| compound | case | functional | remark | ¹⁷O quadrupolar coupling constant C_Q [MHz] |
|---|---|---|---|---|
| non-crystalline Ga-Zn oxide of metal composition Ga:Zn = 2:1 | O atom (bonded to 2 Ga; 3.01 Å from the defect) at interstitial H (charge -1; as H on metal; nearest metals Ga at 1.6 Å, Ga at 2.7 Å, Zn at 3.0 Å, Zn at 3.0 Å and Ga at 3.1 Å) | LAK on r2SCAN geometries | such values missed their lab check; a learned potential made the glass; usually not the lowest form at this charge | 4.92 |